formula; case; functional; remark; Si–H bond length [Å]; Si–Cl bond length [Å]; shortest Si–Mo bond length to the surface [Å]; maximum Si–Mo bond distance to the substrate [Å]; height above the topmost non-hydrogen atom of the adsorbate-free surface [Å]
bare Mo(110); Si atom (bonded to H and Cl, and to 3 Mo of the surface) of intact adsorbed SiH3Cl, coverage 0.89 per nm²; r²SCAN+rVV10; at best metastable, as a reacted form is lower; 1.69; 2.06; 2.49; 2.60; 1.9